DFT (r2SCAN) run on sodium zinc orthosilicate (Na2ZnSiO4) (space group Pc), (011) surface (remark: may be polar) finished: γ_surf = 0.83 J/m²
r2SCAN+rVV10 run on tungsten silicide W3Si4 (space group I4/mmm), (103) surface finished: γ_surf = 2.87 J/m²
r2SCAN+rVV10 run on magnesium arsenide MgAs4 (space group P41212), (112) surface finished: γ_surf = 0.84 J/m²
r2SCAN+rVV10 run on magnesium dodecaboride (MgB12) (space group Fm-3m), (110) surface (remark: perhaps lowered by a distortion) finished: γ_surf = 3.21 J/m²
DFT (r2SCAN) run on (001) monoclinic lanthanum orthovanadate surface finished: γ_surf = 0.57 J/m²
DFT (r2SCAN) run on La2MgCo2 intermetallic (space group P4/mbm), (001) surface finished: γ_surf = 0.90 J/m²
DFT (r2SCAN) run on Dy3Ni3Ga8 intermetallic (space group Immm), (123) surface, spin-restricted finished: γ_surf = 1.34 J/m²
r2SCAN+rVV10 run on (100) SrGeN2 surface (space group P21/c) finished: γ_surf = 0.76 J/m²
DFT (r2SCAN) run on Ta2Ir (space group P42/mnm), (221) surface finished: γ_surf = 3.01 J/m²
DFT (r2SCAN) run on MgZnGa intermetallic (space group C2/m), (31-1) surface finished: γ_surf = 0.73 J/m²
r2SCAN+rVV10 run on NaGaP (space group C2/m), (11-1) surface finished: γ_surf = 0.54 J/m²
DFT (r2SCAN) run on (201) Cu8Mg4Ge4Te15S surface (space group Cm) (remark: may be polar) finished: γ_surf = 0.43 J/m²
DFT (r2SCAN) run on Sc7V8MoO32 (space group C2), (010) surface finished: γ_surf = 0.52 J/m²
r2SCAN+rVV10 run on Ag2HgSiTe4 (space group I-4), (101) surface finished: γ_surf = 0.34 J/m²
DFT (r2SCAN) run on yttrium nickel silicide YNi6Si4 (space group P-6m2), (0001) surface, spin-restricted finished: γ_surf = 2.00 J/m²
DFT (r2SCAN) run on cesium bismuth selenide Cs3Bi7Se12 (space group Cm), (010) surface finished: γ_surf = 0.40 J/m²
DFT (r2SCAN) run on Zr5Al3 (space group I4/mcm), (321) surface finished: γ_surf = 1.83 J/m²
r2SCAN+rVV10 run on CuGeAsTe (space group I212121), (112) surface finished: γ_surf = 0.64 J/m²
DFT (r2SCAN) run on magnesium niobium nitride MgNbN2 (space group P63/mmc), (10-10) surface finished: γ_surf = 1.86 J/m²
DFT (r2SCAN) run on MgHfAu4 (space group C2/m), (001) surface finished: γ_surf = 1.30 J/m²
DFT (r2SCAN) run on LaNi2ZnAl4 intermetallic (space group Immm), (001) surface, spin-restricted finished: γ_surf = 1.54 J/m²
DFT (r2SCAN) run on barium tin sulfide Ba2Sn3S8 (space group Pc), (012) surface (remark: perhaps lowered by a distortion) finished: γ_surf = 0.35 J/m²
DFT (r2SCAN) run on (01-1) Zn15SnGe16As8P24 surface (space group P1) finished: γ_surf = 0.78 J/m²
DFT (r2SCAN) run on Zr3Ti2Al3 intermetallic (space group P63/mcm), (10-12) surface finished: γ_surf = 1.87 J/m²
DFT (r2SCAN) run on Ni3In (space group Pm-3m), (211) surface finished: γ_surf = 1.72 J/m²
r2SCAN+rVV10 run on (100) zincblende indium monoarsenide surface finished: γ_surf = 0.87 J/m²; vs experiment: InAs (F-43m): surface energy = 0.43 J/m² (single crystal, (110) face, indentation)
r2SCAN+rVV10 run on (101) Cu2Ga2TeSe3 surface (space group C2) finished: γ_surf = 0.57 J/m²
DFT (r2SCAN) run on Co7Al intermetallic (space group Fm-3m), (211) surface finished: γ_surf = 2.53 J/m²
DFT (r2SCAN) run on (001) Zn16SnSi16Sb31 surface (space group C2) finished: γ_surf = 0.70 J/m²
r2SCAN+U run on zinc iron chromium oxide ZnFeCrO4 (space group Imma), (001) surface finished: γ_surf = 1.48 J/m²
r2SCAN+rVV10 run on LaPd2Al2 intermetallic (space group P4/nmm), (112) surface finished: γ_surf = 1.39 J/m²
r2SCAN+rVV10 run on mercury zinc selenide HgZn3Se4 (space group Pmn21), (100) surface finished: γ_surf = 0.43 J/m²